First-principles data

When η-Hf3N2 (R-3m) (face: (1 2 14)) is calculated with DFT (r2SCAN), the {1 2 14} Wulff area fraction is 3 %.